Calculated properties

Q: What does GGA-PBEsol give for Pb3Ge2HgTe6 (C2/m)?
A: The volumetric mass density is 8.089 g/cc, the mean NN distance is 3.019 Å, the cell length a is 19.22 Å, the length of lattice vector b is 4.357 Å, the unit-cell parameter c is 8.719 Å and the angle between the a and c axes of the conventional cell is 103.0 °.